First-principles data

| Formula | Case | Theory | Remark | Result |
|---|---|---|---|---|
| otherwise H-passivated Si(110) surface | reaction Br* + H* → HBr(g) (recombinative desorption) at two top atoms that face each other across a trough (Si-Br and Ge-H), 1.25 nm² cell | r2SCAN+rVV10 | - | outward dipole moment change Δμ per cell after the reaction step, relative to the surface before it, excluding any gas-phase product 0.08 e Å |
| slab of AlN(10-10) with one OH adsorbed at each top-layer Al site and one H at each top-layer N site | etch step *Al + *NH + HF(g) + HF(g) → *Al-F + *NH-H + HF(g) (HF splitting its H-F bond over Al and NH, with a second HF as the proton's relay), 0.93 nm² cell | r2SCAN+rVV10 | other bonds change too; the saddle covers only a later part of the step; the surface is metastable, as it has a lower form | change Δp in the outward component of the cell's electric dipole moment from the starting surface to the activated complex 0.03 e Å |
| amorphous SiO2 with a free OH density of 1.4 nm⁻² | etch step (*O)2SiF2 + HF(g) + H2O(g) → (*O)SiF3 + *OH + H2O(g) (HF breaking the Si-O back bond, with H2O as the proton's relay; once the site has reacted with 1 HF), at the Si that starts bonded to F at 1.58, F at 1.58, O at 1.59 and O at 1.60 Å, whose 1.60 Å bond breaks, 1.45 nm² cell | r2SCAN+rVV10 | one patch of a glass that a learned potential made; one site of one small amorphous model; the surface is metastable, as it has a lower form | outward surface dipole change per cell from before to after the step, with any gas-phase product removed 0.10 e Å |
| (111)-oriented germanium in which every top surface atom carries one H atom | etch step (*Ge)SiH2(OH) → *GeH + SiH(OH)(g) (SiH(OH) leaving), 1.25 nm² cell | r2SCAN+rVV10 | - | outward surface dipole change per cell from before to after the step, with any gas-phase product removed 0.10 e Å |
| bare α-Al2O3(1-102) | etch step CF3I(g) → CF3 (on 1 Al and 1 O) + I (on 2 Al) (CF3I breaking its C-I bond), 1.22 nm² cell | r2SCAN+rVV10 | - | dipole change Δμ per cell along the outward surface normal (adsorbed-product state minus starting surface) -0.38 e Å |
| (110)-oriented silicon in which every top surface atom carries one H atom | etch step (*Si)Si(OH)3 + H2O(g) → *SiH + Si(OH)4(g) (H2O breaking the last Si-Si back bond; once the site has reacted with 2 H2O), 1.25 nm² cell | r2SCAN+rVV10 | may include the relief of strain in an etched pit | outward surface dipole change per cell from before to after the step, with any gas-phase product removed -0.08 e Å |